DFT results

DFT (r2SCAN) run on FeMo3S8 (space group Pm) (remark: the magnetic order is undecided) finished: maximum on-site magnetic moment = 1.80 μB, magnetization = 0.00 T, absolute DOS spin polarization at E_F = 0.00 %
BEEF-vdW run on Cr₆CoGa₃ (space group P4/mmm, no. 123) finished: maximum on-site magnetic moment = 2.08 μB, magnetization = 0.48 T, absolute DOS spin polarization at E_F = 53 %